First-principles data

formula & space group & theory & lattice constant a [Å] & lattice constant c [Å] & density [g/cm³] & mean distance to the nearest neighbour [Å] & shortest distance from Si to its first shell of neighbours [Å] & longest distance from Si to its first shell of neighbours [Å] & lab value \\
\hline
4H-SiC & P6$_{3}$mc, no. 186 & GGA-PBEsol & 3.083 & 10.09 & 3.204 & 1.888 & 1.887 & 1.898 & a = 3.08 Å (4H, may contain about 1 at% Al, X-ray diffraction), density = 3.22 g/cm³ (4H, 298 K, from lattice parameters) \\